MACE-MPA-0 (machine-learned potential) run on LaIr₂Zn₂ (No. 139) finished: mean atomic volume = 19.0 Å³/atom